First-principles data

When the reaction GeH4(g) → GeH3* + H* (dissociative adsorption; GeH3 goes to the Ga adatom and H to the N rest atom) at an adatom and the nearest rest atom (bare Ga and bare N) on bare GaN(000-1)-2×2 surface with Ga adatoms (periodic surface cell, 1.05 nm²) is calculated with rev-vdW-DF2//r2SCAN+rVV10 (remark: not checked against measurements), the adsorption energy before reaction (negative if bound) is -0.41 eV and the reaction energy (from the separated reactants to the product) is -3.01 eV. When the ligand transfer F* + AlCl(CH3)2 → Cl* + AlF(CH3)2, which hands Cl to a top Zn atom (originally bonded to 5 F) on ZnF2(110) facet (1.65 nm^2 surface supercell) is calculated with r2SCAN+rVV10 (remark: not checked against measurements), the adsorption energy before reaction (negative if bound) is -2.22 eV, the reaction energy (from the separated reactants to the adsorbed products, before desorption) is -1.90 eV and the reaction energy (from the separated reactants to the separated products, in the surface's lowest form found) is -0.47 eV. We ran HSE06-D3(BJ)//r2SCAN+rVV10 on the reaction SiH2Cl2(g) → SiH2Cl* + Cl* (dissociative adsorption) at the two atoms of one dimer (bare Si and bare Si) on otherwise H-covered Si(001)-2×1, with one Sb atom in the nearest like top site that isn't bonded to the site (no H on Sb, 2.36 nm² cell) (remark: not checked against measurements) and found that its adsorption energy before reaction (negative if bound) is -0.56 eV and its reaction energy (from the separated reactants to the product) is -2.61 eV. When the reaction SiH3(g) + H* → SiH4(g) (abstraction by a radical) at a surface Ge atom on Ge(111) surface covered with adsorbed hydrogen (periodic surface cell, 1.25 nm²) is calculated with rev-vdW-DF2//r2SCAN+rVV10 (remark: not checked against measurements; other bonds change too), the adsorption energy before reaction (negative if bound) is -0.58 eV.